* Co5Rh2Ru3 [P3m1, trigonal], Au incorporated on the Co sublattice (site 3 of 5), 6.67% Au-doped: DFT (r2SCAN) lattice parameter along the a axis 2.639 Å, c-axis lattice parameter 20.87 Å, average bond length at the dopant site (12 nearest neighbors) 2.661 Å, relative change in mean atomic volume 1.910 %
* Hf5MgN6 (010) surface [C2/m, monoclinic], film thickness 9.5 Å: DFT-PBEsol specific surface energy 3.41 J/m²
* N2Ti3Zr (010) surface [Amm2, orthorhombic], film thickness 13.9 Å: MS1 (remark: doubtful: it includes the strain energy of another functional's geometry) specific surface energy 2.22 J/m²
* AuCo3N [Pm-3m, cubic]: DFT-PBEsol lattice parameter along the a axis 3.777 Å
* Cs2K2SnGeF12 [C2]: DFT (r2SCAN) (remark: doubtful) directional harmonic mean hole mass ⟨1/m_h*⟩⁻¹ 8.345 m_e
* As6GeMg4P2Si3 [P1, triclinic]: hybrid DFT (HSE06) excess enthalpy over a mechanical mixture of C2 Mg2Si2PAs3 and C2 Mg2Ge2PAs3 0.581 meV/atom
* F6Li2Te [P312, trigonal]: TASK electron band mass 2.00 m_e
* CaLa4Y (101) surface [P4/mmm, tetragonal], film thickness 10.7 Å: DFT (r2SCAN) mean nearest-neighbor separation 3.543 Å, vertical distance between the film's topmost and bottommost nuclei 9.361 Å, minimum interatomic distance 3.405 Å
* GeO8Sn3 [Cm, monoclinic], neutral O vacancy (site 5 of 8), 36-atom cell, chemical potentials of the pure elements: DFT (r2SCAN) formation enthalpy 4.07 eV
* SeTh, (110) film, ca. 10 Å thick: v2-sregTM workfunction 2.64 eV
* BHf2N (001) surface [Cmcm, orthorhombic], film thickness 9.5 Å: hybrid DFT (HSE06) (remark: doubtful: it includes the strain energy of another functional's geometry) specific surface energy 2.76 J/m²
* CsCl-type InRh, Cd incorporated on the In sublattice, substitution level 1/16: PET-OMAD-S (machine-learned potential) substitution energy 0.27 eV
* Au3TiZn2 (110) surface [P4/mmm, tetragonal], film thickness 4.3 Å: DFT-PBEsol net spin moment 0.22 μB per atom
* AuMgSr (001) surface [Pnma, orthorhombic], film thickness 8.9 Å: DFT (r2SCAN) DOS within ~0.2 eV of E_F 0.646 states/eV per atom
* HfPt4S4Se6 [C2/m, monoclinic], neutral Se vacancy (site 1 of 3), 30-atom cell, chemical potentials of the pure elements: r2SCAN+D3(BJ) formation enthalpy 2.28 eV
* Rh3Ru11 [P3m1, trigonal], Ag incorporated on the Ru sublattice (site 11 of 11), 3.03% Ag-doped: DFT (r2SCAN) DOS within ~0.4 eV of E_F 0.902 states/eV per atom